Computed values

Compound; Space group; Theory; Remark; Formation energy per atom [eV atom⁻¹]
cubic Pd6SnPb; Fm-3m; TPSS; doubtful: it includes the strain energy of another functional's geometry; -0.4